Calculated properties

RhSi [#62], W impurity, chemical potentials bounded by the elemental phases or spontaneous vacancy formation, competing compounds not considered by PBEsol on r2SCAN geometries (remark: the same calculation in r2SCAN missed its lab check; this route is in doubt) → equilibrium E_a for Rh-vacancy-assisted diffusion from the ground-state site, Rh-rich 5.73 eV, equilibrium activation energy for diffusion by the Rh vacancy mechanism, relative to its most stable site (Si-rich limit) 3.63 eV
RhAl [#221], Cr impurity, chemical potentials bounded by the elemental phases or spontaneous vacancy formation, competing compounds not considered by PBEsol on r2SCAN geometries (remark: the same calculation in r2SCAN missed its lab check; this route is in doubt) → equilibrium E_a for Rh-vacancy-assisted diffusion from the ground-state site, Rh-rich 7.75 eV, equilibrium activation energy for diffusion by the Rh vacancy mechanism, relative to its most stable site (Al-rich limit) 3.48 eV